Within PBEsol ΔSCF on r2SCAN+rVV10 geometries, a Cl atom (bonded to Al; one of 3 alike) of intact adsorbed AlCl3 on amorphous Si3N4 with 4.3 F and 4.3 NH per nm² (coverage 0.86 per nm²) (remark: its lab check passed, but had no case like this; one small patch, and a learned potential made the glass; the surface is metastable, as it has a lower form) is found to have a Cl 2p3/2 core-level binding energy (CLBE, from the surface's pre-adsorption vacuum level, aligned to one measured peak) of 203.71 eV. Within TASK on r2SCAN geometries, MgZnO2 in space group Pmc2₁ doped to 1.3×10²¹ cm⁻³ with Ce on the Zn sublattice (6.25% of sites) (ordered alloy, periodic array of neutral dopants, at the undoped r2SCAN lattice, no spin-orbit coupling) (remark: not checked against measurements; one dopant per cell can't show mixed charge states) is found to have a number of delocalised electrons contributed per dopant of 1. A C atom (bonded to O and Co) of intact adsorbed CoCp(CO)2 on clean (010) face of orthorhombic NiSi (Pnma, shortest axis b) (coverage 0.89 per nm²) was studied in PBEsol ΔSCF on r2SCAN+rVV10 geometries (remark: its lab check passed, but had no case like this; the thin slab distorts; the surface is metastable, as it has a lower form; partly dissociated, with a bond stretched by over 18%), where its binding energy of the C 1s photoemission line (zero at the Fermi level, calibrated using one measured line) equals 285.92 eV. Cd-doped 3C-SiC (F-43m) with 3.12% of the Si sites substituted (1.5×10²¹ cm⁻³) (periodic array of neutral dopants, at the undoped r2SCAN lattice, no spin-orbit coupling) was studied in TASK on r2SCAN geometries (remark: not checked against measurements), where its magnetic moment per impurity atom equals 2 μB, its site-projected magnetic moment of Cd equals 0.20 μB and its moment carried by the atoms neighbouring cadmium equals 0.71 μB. Within rev-vdW-DF2, an adlayer of acac on Rh(100) (1.16 nm² cell, acac: acetylacetonate) (remark: not checked against measurements) is found to have an integral formation energy per adsorbate at 0.9 nm⁻² coverage, vs. CH4(g), H2O(g) and H2(g) of 3.72 eV, an integral formation energy per adsorbate at 1.7 nm⁻² coverage, vs. CH4(g), H2O(g) and H2(g) of 3.55 eV, an integral formation energy per adsorbate at 2.6 nm⁻² coverage, vs. CH4(g), H2O(g) and H2(g) of 3.85 eV, an integral formation energy per adsorbate at 3.4 nm⁻² coverage, vs. CH4(g), H2O(g) and H2(g) of 4.37 eV and an integral formation energy per adsorbate at 4.3 nm⁻² coverage, vs. CH4(g), H2O(g) and H2(g) of 4.79 eV. Within HSE, Pd on Ti's site in rutile TiO2 in P42/mnm (charge +1, spin 1/2, about C1 symmetry, nucleus: O with 2 Ti at 1.93 to 1.97 Å and 1 Pd at 1.96 Å, 3.89 Å from the atom with the most spin) (remark: a lower, rearranged state exists) is found to have a ¹⁷O A-tensor eigenvalue of smallest magnitude of 3.25 MHz, a ¹⁷O principal hyperfine coupling constant (middle by magnitude) of -6.35 MHz, a ¹⁷O HFC principal value A_ii (greatest in magnitude) of 10.9 MHz and a core-polarisation term of the isotropic ¹⁷O HFCC of 0.36 MHz. The point defect C_{Ga} in luzonite-type Ga3AlAs4 (an ordered alloy) was studied in DD-RSH-CAM (remark: this method missed its lab check), where its highest stable charge q equals 1 e and its q_min (lowest stable charge state) equals -1 e. CHCHCHCHCO* → CCHCHCHCO* + H* on Pt(111) was studied in rev-vdW-DF2, where its d(C–H) at the transition state for the bond being cleaved equals 1.49 angstrom, its abs(ν_imag) at the TS, rigid slab equals 757 1/cm, its Q_ads^TS (Bader, net) equals -0.11 e and its ΔZPE‡ (forward) equals -0.12 eV. A nearest-neighbor v_{Si}–F_{i} pair in 4H-SiC (on the hexagonal site of Si, net spin 0 μB at charge +1 and 1 μB at charge 0) was studied in HSE (remark: the same atoms are lower as another defect; the spin is unsure; such energies were too low in their lab check), where its vertical optical emission energy, conduction band to defect, charge +1 before capture equals 2.48 eV and its vertical valence-band-to-defect transition energy, initial charge +1 equals 0.66 eV. Within r2SCAN+rVV10, an N DB with three Ga back bonds near the SiO2/GaN interfaces on the polar faces (0.8 Å into the GaN from interface 2, the N face, (000-1), of GaN against SiO2, total charge 0, reaction: N-H + H′2 → N-H′ + HH′) (remark: one path at one site in one model; not checked against measurements) is found to have an E_TS − E_IS of 2.10 eV, a back-reaction barrier, E_b,rev of 2.10 eV and an energy of reaction (final minus initial state) of 0.00 eV. Within r2SCAN ΔSCF, an O atom (neighbours Ga at 1.87 Å (which has 5 O), In at 2.22 Å (6 O), In at 2.24 Å (5 O), In at 2.28 Å (5 O); 2.54 Å from the defect) at interstitial H (charge -1; as H on metal; nearest metals In at 1.8 Å, Ga at 2.4 Å, Ga at 2.9 Å, In at 2.9 Å and Zn at 3.0 Å) in amorphous indium gallium zinc oxide with an atomic ratio of In:Ga:Zn = 3:2:1 (remark: not checked against measurements; a learned potential made the glass; usually not the lowest form at this charge; without the cell's charged background, about 0.2 eV higher per unit of positive charge) is found to have an O 1s XPS binding energy shift vs. the mean over O atoms in the defect-free film of 0.19 eV. Within HSE06 on r2SCAN geometries, a Zn atom (bonded to 4 O; 3.70 Å from the defect) at an O vacancy (charge 0; the missing O was bonded to 2 Ga and 2 Zn; nearest metals Ga at 1.5 Å, Ga at 1.6 Å, Zn at 2.5 Å, Zn at 2.8 Å and Zn at 3.3 Å) in amorphous indium gallium zinc oxide with an atomic ratio of In:Ga:Zn = 1:1:4 (remark: such values missed their lab check; a learned potential made the glass; includes a lasting rearrangement of the glass) is found to have a C_Q(⁶⁷Zn) of 14.7 MHz. the reaction Mo((CH3)3CN)2(NH2)* → Mo((CH3)3CN)(NH2)* + (CH3)3CN* on Mo/N-terminated β-Mo2N(001) was studied in optB88-vdW//rev-vdW-DF2 (remark: this method puts whole depositions too far uphill; the program warned about an electronic state), where its reaction energy for separately adsorbed reactants and products equals -0.08 eV. Within r²SCAN, interstitial Ti near the interface of SiO2 on Si(001) (model 2) (1.0 Å into the Si from interface 1, bonded to 3 O + 1 Si at charge +2, bonded to 3 O + 1 Si at charge -1) (remark: one site in one model; one charge is only metastable; not converged with the cell's size) is found to have an E(+2/+1) − E_V, with E_V of Si of -0.82 eV. Hf(cyclo[CCHCHCHCH])(N(CH3)2)3 adsorbed on Hf/N-terminated HfN(100) was studied in rev-vdW-DF2 (remark: an adsorbate's ring lies on the surface, and has nearly left its metal), where its nearest-neighbour Hf_ads–N_surf distance equals 2.46 angstrom, its d_min(Hf_ads-Hf_surf) equals 3.08 angstrom, its nearest-neighbour N_ads–Hf_surf distance equals 2.32 angstrom, its nearest-neighbour C_ads–Hf_surf distance equals 2.41 angstrom, its longest Hf–N bond in the adsorbed species equals 2.25 angstrom and its longest C–N bond in the adsorbed species equals 1.48 angstrom. An In atom (bonded to 6 O; 3.73 Å from the defect) at an O vacancy holding one H (charge -1; as H on metal; the missing O was bonded to 1 In, 1 Ga and 1 Zn; nearest metals Ga at 1.5 Å, Zn at 1.9 Å, In at 2.0 Å, Zn at 3.4 Å and Zn at 3.7 Å) in amorphous In-Ga-Zn oxide (In:Ga:Zn = 2:1:2) was studied in r²SCAN (remark: not checked against measurements; a learned potential made the glass; it may ionize in a larger cell; metals trap two of the electrons, and in HSE06 such forms are almost never as stable as charge +1; without the cell's charged background, about 0.2 eV higher per unit of positive charge; with the core hole its sign may differ), where its initial-state indium 1s core-electron binding energy minus its mean value in the film without defects equals -0.05 eV and its initial-state ΔBE(In 1s) vs. the same atom without the defect equals 0.03 eV.